Calculated properties

MnBi in P63/mmc, +2.4% biaxial strain in the (0001) plane, other dimensions held / rVV10 (remark: doubtful) / E_strain 10.29 meV atom⁻¹
tetragonal Pd6ScTa in P4/mmm, -1.5% uniaxial strain parallel to [110] / GGA-PBEsol / E_strain 3.001 meV atom⁻¹ / uniaxial tensile stress (negative in compression) -4.399 GPa
trigonal ordered Cd0.5Hg0.5Se in P3m1, -3% equibiaxial strain in (11-20) / PBE+D3 / E_strain 7.687 meV atom⁻¹ / avg. in-plane stress (+ = tension) -1.267 GPa
cubic ClO4Tl in F-43m, +1.5% equibiaxial strain in (110) / GGA-PBE / E_strain 0.114 meV atom⁻¹ / avg. in-plane stress (+ = tension) 0.258 GPa